## Ag2CuAsS4 (Pmn21, orthorhombic)
r2SCAN results
crystallographic density Dx: 4.79 g/cc
energy above the lowest-energy combination of other phases: 25 meV/atom
crystal binding energy relative to isolated atoms: 3.22 eV atom⁻¹

## SrSi2 (P6/mmm, hexagonal)
PBE results
crystallographic density Dx: 3.46 g/cc
energy above the lowest-energy combination of other phases: 51 meV/atom
crystal binding energy relative to isolated atoms: 3.89 eV atom⁻¹
Fermi-level density of states: 0.64 per eV per atom
measured: SrSi2 (cubic, P4332): density 3.35 g/cm³

## Ag2PdO2 (Immm, orthorhombic)
r2SCAN results
crystallographic density Dx: 8.63 g/cc
energy above the lowest-energy combination of other phases: 33 meV/atom
crystal binding energy relative to isolated atoms: 3.42 eV atom⁻¹

## zavaritskite (BiOF)
r2SCAN results
crystallographic density Dx: 9.31 g/cc
energy above the lowest-energy combination of other phases: -23 meV/atom
crystal binding energy relative to isolated atoms: 3.94 eV atom⁻¹
measured: density 9 g/cm³ (zavaritskite, measured specific gravity)

## ThB2P2O10 (Cc)
r2SCAN results
crystallographic density Dx: 3.55 g/cc
energy above the lowest-energy combination of other phases: 54 meV/atom
crystal binding energy relative to isolated atoms: 6.37 eV atom⁻¹

## Zr7Sb (P-6m2, hexagonal)
r2SCAN+rVV10 results
crystallographic density Dx: 7.01 g/cc
crystal binding energy relative to isolated atoms: 5.77 eV atom⁻¹
Fermi-level density of states: 0.958 per eV per atom

## IrReAs2Te2 (P-1, triclinic)
r2SCAN+rVV10 results
crystallographic density Dx: 10.73 g/cc
crystal binding energy relative to isolated atoms: 4.76 eV atom⁻¹

## ThBiPo (Pnma, orthorhombic)
r2SCAN+rVV10 results
crystallographic density Dx: 10.98 g/cc
energy above the lowest-energy combination of other phases: 120 meV/atom
crystal binding energy relative to isolated atoms: 4.56 eV atom⁻¹
Fermi-level density of states: 0.85 per eV per atom

## NaSn (P4/mmm, tetragonal)
PBEsol results
crystallographic density Dx: 4.66 g/cc
Fermi-level density of states: 0.41 per eV per atom

## Ti2TcRu (P4/mmm, tetragonal)
r2SCAN results
crystallographic density Dx: 8.38 g/cc
energy above the lowest-energy combination of other phases: 11 meV/atom
crystal binding energy relative to isolated atoms: 6.17 eV atom⁻¹
Fermi-level density of states: 0.52 per eV per atom

## MgAl2Te4 (R-3m, rhombohedral)
r2SCAN+rVV10 results
crystallographic density Dx: 4.51 g/cc
crystal binding energy relative to isolated atoms: 3.42 eV atom⁻¹

## B3P4N3Se2 (P3, trigonal)
r2SCAN results
crystallographic density Dx: 2.06 g/cc
crystal binding energy relative to isolated atoms: 4.98 eV atom⁻¹

## GeICl (P21/m)
r2SCAN results
crystallographic density Dx: 3.51 g/cc
energy above the lowest-energy combination of other phases: 25 meV/atom
crystal binding energy relative to isolated atoms: 2.73 eV atom⁻¹

## LiBH4 (I-4, tetragonal)
PBE results
crystallographic density Dx: 0.69 g/cc
energy above the lowest-energy combination of other phases: 24 meV/atom
crystal binding energy relative to isolated atoms: 3.14 eV atom⁻¹
measured: LiBH4 (phase not stated): density 0.66 g/cm³ (298 K, orthorhombic)

## NbMoCo (Fmmm, orthorhombic)
r2SCAN results
crystallographic density Dx: 9.41 g/cc
energy above the lowest-energy combination of other phases: 116 meV/atom
crystal binding energy relative to isolated atoms: 5.58 eV atom⁻¹
Fermi-level density of states: 0.98 per eV per atom

## TiGe2 (Cmcm, orthorhombic)
r2SCAN results
crystallographic density Dx: 6.65 g/cc
crystal binding energy relative to isolated atoms: 4.55 eV atom⁻¹
Fermi-level density of states: 0.261 per eV per atom
measured: TiGe2 (TiSi2 type, Fddd): density 6.69 g/cm³ (X-ray)